Calculated properties

ωB97X-D3(BJ) run on gas-phase CrO2Cl2 + (CH3)3CNH2 ⟶ CrO2((CH3)3CNH)Cl + HCl finished: length of the new hydrogen–chlorine bond in the second reaction product = 1.28 Å, Mayer bond order (MBO) of the newly formed H–Cl bond in the second product = 0.99